First-principles data

* a free-standing (001) film of 6 cation layers cut from polar orthorhombic (Pca21) HfO2, polar axis c, at +1.5% biaxial strain, with 1 × (OH⁻ added on the positive face and H⁺ added on the negative face) per 27 Å² cell: HSE06 on r2SCAN+rVV10 geometries (remark: not checked against measurements; rough, as the bare film leaves this phase) adsorption energy ΔE$_{ads}$ of H$_2$O on the bare slab, normalized per pair of surface charges added (negative if stabilizing) -0.466 eV